First-principles data

We ran GGA-PBEsol on BaSrAg$_2$SbAs [C2/m] (remark: doubtful: it relaxed to a cell whose proportions differ from the given one's by over 8%) and found that its enthalpy of mixing ΔH$_{mix}$ from the P$\bar{3}$m1 end members BaSrAg$_2$Sb$_2$ and BaSrAg$_2$As$_2$ is 9.360 meV atom⁻¹. When Ba$_2$Sr$_2$Ag$_4$Sb$_3$As [Cm] is calculated with r²SCAN, the enthalpy of mixing ΔH$_{mix}$ from the P$\bar{3}$m1 end members BaSrAg$_2$Sb$_2$ and BaSrAg$_2$As$_2$ is 8.763 meV atom⁻¹.